With rMS-RPBEl, we obtain for LiCd2InSe2S2 (Fmm2) a hole effective mass (harmonic mean over directions) of 0.460 m_0.